Computed values

According to DFT (r2SCAN), potassium sodium gallium hydride (KNaGa₂H₈) [R3̄m, rhombohedral] has a formation energy from the elements of -0.21 eV/atom.
According to DFT (r2SCAN), the Ba-La-Zn compound Ba₃LaZn₄ [P4/mmm, tetragonal] has a Vzz(La) of 9.89 ×10²¹ V/m², a lanthanum electric field gradient (EFG) asymmetry parameter of 0.00, a modulus of the lanthanum nuclear quadrupole coupling e²Qq/h of 49.3 MHz and a highest La NQR frequency of 10.6 MHz.
At the r2SCAN+rVV10 level, C₁₀H₈CoN₂S₂ [C2/c, monoclinic] shows a modulus of rigidity of 7.6 GPa, a Young's modulus of 19.6 GPa, a ν of 0.29, a calculated density of 1.71 g/cc, a bulk modulus (K) of 10.7 GPa and a universal anisotropic index of 6.4.
According to DFT (r2SCAN), the Mg-Ti-Pt-Bi compound MgTiPt₂Bi₂ [I4̄2d, tetragonal] has a Vzz(Mg) of 0.12 ×10²¹ V/m², a magnesium electric field gradient (EFG) asymmetry parameter of 0.00, a modulus of the magnesium nuclear quadrupole coupling e²Qq/h of 0.599 MHz, a highest Mg NQR frequency of 0.180 MHz, a Vzz(Ti) of -0.63 ×10²¹ V/m² and a titanium electric field gradient (EFG) asymmetry parameter of 0.00.